First-principles data

When bromine on the oxygen site in monoclinic HfO₂ (on the 4e site with 3 Hf + 1 O neighbours at a mean 2.19 Å) is calculated with DD-RSH-CAM (remark: a lower state may be missing; this method missed its lab check), the (+3/+1) transition level above the valence band is 1.59 eV and the (+3/+1) transition level below the conduction band is 5.26 eV.